ErPdB₄ (Imma, no. 74) was studied in r2SCAN, where its density ρ equals 8.08 g/cm³ and its DOS at E_F equals 0.196 per eV per atom.

Ce₃U₂O₁₀ (C2/m, no. 12) was studied in r2SCAN+U, where its density ρ equals 8.58 g/cm³, its energy relative to competing phases equals 10 meV atom⁻¹ and its DOS at E_F equals 0.60 per eV per atom.

sulvanite-type Cu3TaSe4 (P-43m) was studied in r2SCAN, where its density ρ equals 6.27 g/cm³ and its cohesive energy equals 4.32 eV per atom.

Within r2SCAN, TlBi2O6 (P-31m) is found to have a density ρ of 9.08 g/cm³, an energy relative to competing phases of 119 meV atom⁻¹, a cohesive energy of 3.47 eV per atom and a DOS at E_F of 0.17 per eV per atom.

Within r2SCAN, In₃AlSb₄ (I4̄2m, no. 121) is found to have a density ρ of 5.31 g/cm³ and an energy relative to competing phases of 3 meV atom⁻¹.

Ca₂TaN₃ (Cmc2₁, no. 36) was studied in PBE, where its density ρ equals 5.09 g/cm³ and its cohesive energy equals 5.89 eV per atom.

Within r2SCAN, MnNiRuSi (F4̄3m, no. 216) is found to have a density ρ of 8.21 g/cm³, a cohesive energy of 5.18 eV per atom and a DOS at E_F of 0.307 per eV per atom.

Within r2SCAN, BeTe (P6₃mc, no. 186) is found to have a density ρ of 5.01 g/cm³, an energy relative to competing phases of -463 meV atom⁻¹ and a cohesive energy of 3.50 eV per atom. Experiment gives BeTe (F-43m) a cohesive energy of 661 kJ/mol (heats of formation). Experiment gives BeTe (zincblende, F-43m) a density of 5.09 g/cm³ (calculated (X-ray) density).

Within r2SCAN, LiPd₂F₅ (C222₁, no. 20) is found to have a density ρ of 5.32 g/cm³ and a cohesive energy of 3.61 eV per atom.

VO₂ (Pca2₁, no. 29) was studied in PBE, where its density ρ equals 5.09 g/cm³, its energy relative to competing phases equals 180 meV atom⁻¹, its cohesive energy equals 6.07 eV per atom and its DOS at E_F equals 0.19 per eV per atom. Measurements on VO2 (monoclinic, P21/c) find a cohesive energy of 5.9241 eV per atom (0 K). Measurements on VO2 (monoclinic, P21/c) find a density of 4.65 g/cm³ (X-ray density).

Within r2SCAN, LaBiIrO6 (P3) is found to have a density ρ of 8.91 g/cm³ and a cohesive energy of 5.11 eV per atom.

Ca3BiI3 (Pm-3m) was studied in PBE, where its density ρ equals 4.41 g/cm³, its energy relative to competing phases equals 16 meV atom⁻¹ and its cohesive energy equals 3.11 eV per atom.

Ge2As2Te5 (P-3m1) was studied in r2SCAN+D4, where its density ρ equals 6.24 g/cm³ and its energy relative to competing phases equals 43 meV atom⁻¹. Measurements on it find a density of 6.3 g/cm³ (trigonal, X-ray density).

Within r2SCAN, SrNb2O6 (P21/c) is found to have a density ρ of 5.14 g/cm³, an energy relative to competing phases of -32 meV atom⁻¹ and a cohesive energy of 6.65 eV per atom. In the lab, it shows a density of 5.11 g/cm³ (monoclinic, 298 K).

rhombohedral K₂Sn₂O₃ was studied in PBE, where its density ρ equals 3.84 g/cm³, its energy relative to competing phases equals 8 meV atom⁻¹ and its cohesive energy equals 3.92 eV per atom. Experimentally, K2Sn2O3 (R-3m) has a density of 3.98 g/cm³ (rhombohedral).

Hg₂HfI₆ (R3̄, no. 148) was studied in vdW-DF3-opt2, where its density ρ equals 6.65 g/cm³ and its energy relative to competing phases equals 33 meV atom⁻¹.